First-principles data

HSE06 hybrid DFT predicts that interstitial H near the a-HfO₂/a-InGa₃Zn₂O₈ interface (0.9 Å into the amorphous InGa3Zn2O8 from interface 1, bonded to 1 O at charge +1, bonded to 1 O at charge -1) (remark: one site in one model; a metastable level; the glass itself may hold the carrier; includes a wider rearrangement of the stack; the H stays a proton, with its electrons on the stack's own atoms; this method missed its lab check; includes rebonding) has a vertical level above valence band of amorphous InGa3Zn2O8 (charge -1 to 0) of 1.48 eV, a relaxation energy after the vertical transition (charge -1 to 0) of 1.31 eV and a mass-weighted displacement ΔQ between the charge states (0/-1) of 7.1 amu^½ Å.